Computed values

[HSE06 (relaxed in HSE06)] an O vacancy holding one H in amorphous InGaZnO4 (cooled at 270 K/ps), Fermi level at the conduction band minimum, against ½O2 and ½H2 (remark: a learned potential made the glass; not checked against measurements; some of its traps are shallow in r2SCAN, and may ionise in a larger cell; at some sites another trap is over 1 eV lower): formation energy spread (1σ) over sites at charge -1 = 0.56 eV
[r²SCAN] O at an interstitial site in amorphous In-Ga oxide (In:Ga = 1:5 at. ratio), Fermi level at the conduction band minimum, against ½O2 (remark: a learned potential made the glass; not checked against measurements, and a related check on crystals missed): formation energy spread (1σ) over sites at charge 0 = 0.17 eV, formation energy spread (1σ) over sites at charge -2 = 0.34 eV
[HSE06 (relaxed in HSE06)] oxygen vacancy in amorphous In–Si–O (In:Si = 5:1), Fermi level at the conduction band minimum, against ½O2 (remark: a learned potential made the glass; not checked against measurements; some of its traps are shallow in r2SCAN, and may ionise in a larger cell): formation energy spread (1σ) over sites at charge 0 = 0.68 eV